DFT results

rhombohedral TiNBr in R3̄m, #166 (-3% strain along [112̄0], no Poisson relaxation) was studied in MACE-MPA-0+D3(BJ) (machine-learned potential), where its strain energy per atom equals 6.792 meV/atom and its uniaxial stress (tension positive) equals -4.578 GPa. Within DFT (PBEsol), ScAlN2 in P4/mmm (+0.8% biaxial strain in the (001) plane) is found to have a strain energy per atom of 1.681 meV/atom and a mean in-plane stress σ_∥ (positive = tensile) of 3.524 GPa. Within r2SCAN meta-GGA, zinc blende GaAs (shear strain of +6.75% between the [001] and [110] directions) is found to have a strain energy per atom of 19.50 meV/atom and a shear component of the stress tensor of 4.061 GPa. Within r2SCAN meta-GGA, wurtzite ZnS in P63mc (-1.5% uniaxial strain along [1-100]) is found to have a strain energy per atom of 1.281 meV/atom and a uniaxial stress (tension positive) of -1.395 GPa. Within Stillinger-Weber (force field), orthorhombic Zn₆SeSTe₄ in I222, #23 (biaxial ε_∥ = -0.8%, (010) plane) (remark: doubtful: it relaxed to a cell whose proportions differ from the given one's by over 8%) is found to have a strain energy per atom of 0.906 meV/atom and a mean in-plane stress σ_∥ (positive = tensile) of -0.760 GPa. tetragonal intermetallic V₃Al in P4/mmm, #123 (biaxial ε_∥ = -0.8%, (100) plane) was studied in MACE-MPA-0 (machine-learned potential), where its strain energy per atom equals 0.959 meV/atom and its mean in-plane stress σ_∥ (positive = tensile) equals -1.400 GPa. Within DFT (PBEsol), orthorhombic Al₂BaSe₂Te₂ in Cccm, #66 (+1% [100] uniaxial strain) is found to have a strain energy per atom of 0.610 meV/atom and a uniaxial stress (tension positive) of 0.625 GPa. half-Heusler ZnLiAs in F4̄3m, #216 (-1% [110] uniaxial strain) was studied in r2SCAN meta-GGA, where its strain energy per atom equals 0.654 meV/atom and its uniaxial stress (tension positive) equals -1.212 GPa. rhombohedral intermetallic Ba₂CoGa in R3m, #160 (-0.5% [112̄0] uniaxial strain) was studied in PET-OMat-S (machine-learned potential), where its strain energy per atom equals 0.048 meV/atom and its uniaxial stress (tension positive) equals -0.098 GPa. YAgSeS in P3m1 (-0.5% biaxial strain in the (0001) plane) was studied in CHGNet 0.3.0 (machine-learned potential), where its strain energy per atom equals 0.148 meV/atom and its mean in-plane stress σ_∥ (positive = tensile) equals -0.195 GPa. Within r2SCAN meta-GGA, wolframite-type ScTaO4 in P2/c (-1% uniaxial strain along [100]) is found to have a strain energy per atom of 0.605 meV/atom and a uniaxial stress (tension positive) of -1.647 GPa. Within DFT (PBEsol), ZrGeO4 in I41/a (+1.5% biaxial strain in the (001) plane) is found to have a strain energy per atom of 6.587 meV/atom and a mean in-plane stress σ_∥ (positive = tensile) of 6.644 GPa. orthorhombic intermetallic CoAu₂CuSn₂ in Immm, #71 (+1.5% strain along [100], no Poisson relaxation) was studied in HSE06 hybrid DFT (remark: not the ground state; doubtful), where its strain energy per atom equals 1.720 meV/atom and its uniaxial stress (tension positive) equals 1.833 GPa. Within r2SCAN meta-GGA, orthorhombic RbO₂Cl in Cmcm, #63 (biaxial ε_∥ = +1%, (001) plane) is found to have a strain energy per atom of 0.506 meV/atom and a mean in-plane stress σ_∥ (positive = tensile) of 0.406 GPa. Within DFT (PBEsol), orthorhombic cesium magnesium silver sulfide CsMgAgS₂ in Cmme, #67 (under biaxial strain of +3% in the (010) plane, other dimensions fixed) is found to have a strain energy per atom of 7.886 meV/atom and a mean in-plane stress σ_∥ (positive = tensile) of 1.477 GPa. Within MACE-MPA-0+D3(BJ) (machine-learned potential), InBPSb in R3m (-1% uniaxial strain along [0001]) is found to have a strain energy per atom of 0.849 meV/atom and a uniaxial stress (tension positive) of -1.237 GPa. Within PET-MAD-S 1.6 (machine-learned potential), HfTiSi2S8 in I-4m2 (-0.75% uniaxial strain along [100]) is found to have a strain energy per atom of 0.369 meV/atom and a uniaxial stress (tension positive) of -0.798 GPa. Within SOGGA, orthorhombic ZnCdSeTe in Pmm2, #25 (biaxial ε_∥ = +3%, (001) plane) is found to have a strain energy per atom of 7.470 meV/atom and a mean in-plane stress σ_∥ (positive = tensile) of 1.463 GPa. rhombohedral lanthanum iridium hydride LaIrH₆ in R3̄m, #166 (biaxial ε_∥ = -2.4%, (112̄0) plane) was studied in r2SCAN meta-GGA, where its strain energy per atom equals 5.444 meV/atom and its mean in-plane stress σ_∥ (positive = tensile) equals -3.986 GPa. Within GFN1-xTB (tight binding), diamond (C) (biaxial ε_∥ = -3%, (110) plane) is found to have a strain energy per atom of 45.67 meV/atom and a mean in-plane stress σ_∥ (positive = tensile) of -45.97 GPa. trigonal AlGaSeS in P3m1, #156 (biaxial ε_∥ = -2%, (0001) plane) was studied in DFT-LDA, where its strain energy per atom equals 7.142 meV/atom and its mean in-plane stress σ_∥ (positive = tensile) equals -2.619 GPa. Within DFT (PBEsol), rhombohedral InB₄NAs₄ in R3m, #160 (biaxial ε_∥ = -2.4%, (101̄0) plane) is found to have a strain energy per atom of 17.21 meV/atom and a mean in-plane stress σ_∥ (positive = tensile) of -8.508 GPa. Within PET-OMat-S (machine-learned potential), alpha-Cr₂Ti (-0.5% [111] uniaxial strain) is found to have a strain energy per atom of 0.201 meV/atom and a uniaxial stress (tension positive) of -0.933 GPa. Within DFT (PBEsol), tetragonal hafnium oxide HfO₂ in P4₂/nmc, #137 (under biaxial strain of +3% in the (110) plane, other dimensions fixed) is found to have a strain energy per atom of 25.63 meV/atom and a mean in-plane stress σ_∥ (positive = tensile) of 12.02 GPa. Within PET-OMAD-S+D3(BJ) (machine-learned potential), monoclinic sodium yttrium bismuth telluride Na₂YBiTe₄ in P2/m, #10 (biaxial ε_∥ = +1%, (100) plane) is found to have a strain energy per atom of 0.897 meV/atom and a mean in-plane stress σ_∥ (positive = tensile) of 0.476 GPa. Within vdW-DF3-opt1, cubic Na₃Sb (+1% [001] uniaxial strain) is found to have a strain energy per atom of 0.074 meV/atom and a uniaxial stress (tension positive) of 0.092 GPa. Within AM05, tetragonal tin silicide SnSi₂ in I4₁/amd, #141 (biaxial ε_∥ = +1.6%, (110) plane) is found to have a strain energy per atom of 4.531 meV/atom and a mean in-plane stress σ_∥ (positive = tensile) of 1.847 GPa. Within GFN1-xTB (tight binding), ST12 Ge (biaxial ε_∥ = +1.5%, (001) plane) is found to have a strain energy per atom of 4.341 meV/atom and a mean in-plane stress σ_∥ (positive = tensile) of 2.020 GPa. rhombohedral Lu₂C₃N₆ in R32, #155 (biaxial ε_∥ = +1.5%, (101̄0) plane) was studied in AM05, where its strain energy per atom equals 3.349 meV/atom and its mean in-plane stress σ_∥ (positive = tensile) equals 2.501 GPa. low cristobalite (SiO₂) (biaxial ε_∥ = +1%, (001) plane) was studied in non-SCC DFTB (tight binding), where its strain energy per atom equals 0.591 meV/atom and its mean in-plane stress σ_∥ (positive = tensile) equals 0.690 GPa. tetragonal Al₆GaBN₈ in P4̄m2, #115 (biaxial ε_∥ = -1%, (001) plane) was studied in PET-OMat-S (machine-learned potential), where its strain energy per atom equals 2.147 meV/atom and its mean in-plane stress σ_∥ (positive = tensile) equals -3.471 GPa. ZrTiSnS6 in P3m1 (+2% uniaxial strain along [11-20]) was studied in r2SCAN+D3(BJ), where its strain energy per atom equals 3.489 meV/atom and its uniaxial stress (tension positive) equals 2.536 GPa.